We ran HSE06 on r2SCAN geometries on Ru migration by the interstitial mechanism in VN (space group P-6m2) (remark: not checked against measurements; a lower path may be missing; a hybrid on so coarse a k-mesh is unreliable in a metal) and found that its energy barrier for migration parallel to [001] is 1.21 eV.